Calculated properties

| crystal | method | remark | work of separation (WoS) [J/m²] |
|---|---|---|---|
| orthorhombic TiGe<sub>2</sub>(111) on top of hexagonal ZnS(10-10) | r2SCAN+rVV10 | this method failed a lab check: work of separation | 0.660 |